First-principles data

Compound & Space group & Functional & Remark & Highest zone-center phonon [cm⁻¹] \\
\hline
Mg$_3$PbH$_2$ & Cmcm & HISS & without LO-TO splitting & 1354 \\